gaseous WF5(OSiMe3), name: pentafluoro(trimethylsiloxo)tungsten by ωB97M-V//ωB97X-D3(BJ) → proportion of W 5d character in the extra electron's orbital in the optimised anion structure 66 %, proportion of F 2p character in the extra electron's orbital in the optimised anion structure 27 %, residual weight of the relaxed anion's extra-electron orbital after projecting out the occupied free-atom shells 7 %, √⟨r²⟩ of the excess-electron orbital at the anion's equilibrium structure 1.3 Å